Computed values

[DFT-HSE06] Zr2NiP2 (P63/mmc), (10-10) surface, 9.7 Å film: density of states within about 0.2 eV of the Fermi level = 0.327 states/eV per atom
[vdW-DF3-opt2] Ti₄C₃S (P6₃/mmc, hexagonal), F dopant on a C site (site 2 of 2), 16.7% F-doped: density of states within about 0.4 eV of the Fermi level = 0.434 states/eV per atom
[DFT-r2SCAN] WMo₂VTe₈ (P-6m2, hexagonal), neutral H in an interstitial position, supercell of 36 atoms: net spin moment of the cell = 2 μB, largest spin moment on one atom = 0.701 μB
[r2SCAN+D3(BJ)] PdTa₂S₄Te₂ (C2/m, monoclinic): calculated band gap = 0.00 eV
[DFT-r2SCAN] Cu₂AgNi₃O₆ (C2/m, monoclinic): magnetic moment = 0.25 μB per atom
[PET-MAD-S 1.6 (machine-learned potential)] SrRhGa3 (I4mm): lowest optical phonon at the zone centre (negative if imaginary) = 73.11 cm⁻¹
[DFT-HSE06] Ti2WGe2 (P4/mbm), Zr substituting for Ti, 1 in 12: density of states within about 0.4 eV of the Fermi level = 0.310 states/eV per atom
[HISS] LaAgAl₄Ge₂ (10-10) (R-3m, rhombohedral), 6.1 Å thick film (remark: doubtful): density of states within about 0.2 eV of the Fermi level = 0.231 states/eV per atom
[PET-MAD-S 1.6 (machine-learned potential)] Rb₂BaCd₂Se₃S (Cm, monoclinic): formation energy = -1.38 eV per atom
[DFT-PBEsol] TbRh₂Ge₂ (100) (I4/mmm, tetragonal), 6.1 Å thick film: density of states within about 0.2 eV of the Fermi level = 1.994 states/eV per atom, spin polarisation near the Fermi level = -70.77 %, largest spin moment on one atom = 5.856 μB
[r2SCAN+D3(BJ)] Zr₃VTe₈ (R-3m, rhombohedral), atomically thin sheet, number of layers: 2: mean distance to the nearest neighbour = 2.833 Å, height between the outermost atoms = 10.66 Å, mean spacing of the layers = 7.006 Å
[DFT-r2SCAN] AsP₃ (Pm, monoclinic), atomically thin sheet, number of layers: 2: calculated smallest direct gap = 1.403 eV
[DFT-r2SCAN] Sr₅MgZn₂ (Fmmm, orthorhombic), neutral Zn-on-Mg antisite defect, supercell of 32 atoms: mean outward shift of the defect site's first shell of neighbours = -0.065 Å, largest shift of a host atom = 0.116 Å
[r2SCAN+SOC] Au2GaSn2 (Cmc21): density of states within about 0.2 eV of the Fermi level = 0.247 states/eV per atom
[optPBE-vdW] Ba₂Pd₄AuGe₃ (P-4m2, tetragonal), Zn dopant on an Au site, site fraction 1/4 (remark: doubtful: it includes the strain energy of another functional's geometry): substitution energy = -0.30 eV
[PET-OMat-S (machine-learned potential)] Fe₄CoPt₃ (I4/mmm, tetragonal): formation energy = -0.17 eV per atom
[mBEEF] MgGa2SnO6 (P-3m1), neutral Mg-on-Ga antisite, 40-atom cell: calculated widest gap near the Fermi level = 1.365 eV, calculated gap between filled and empty levels = 0.000 eV
[MACE-MPA-0 (machine-learned potential)] Y₂Pd₆Sb₃ (P-62m, hexagonal): formation energy = -0.70 eV per atom
[DFT-r2SCAN] Nb₅V (010) (C2/m, monoclinic), 6.8 Å thick film (remark: doubtful: it includes the strain energy of another functional's geometry): surface energy = 2.13 J/m²
[MACE-MPA-0 (machine-learned potential)] CsHg (P-1, triclinic), Zn dopant on a Hg site (9-fold site), site fraction 1/16: substitution energy = 0.76 eV
[optB88-vdW] PbSe2 (I4/mcm), Zr substituting for Pb, 1 in 8: calculated gap between filled and empty levels = 0.000 eV
[HISS] NaSr2Pb2B3N6 (Fmmm): elastic Debye temperature = 372.8 K
[RPA@r2SCAN] IrPtB₄ (Pmm2, orthorhombic): energy of mixing from IrB2 and PtB2 in the Pmmn structure = 20.27 meV/atom
[mBJ] HNiOF (R3m, rhombohedral), Bi dopant on a Ni site, site fraction 1/7: net spin moment of the cell = 11 μB, largest spin moment on one atom = 1.822 μB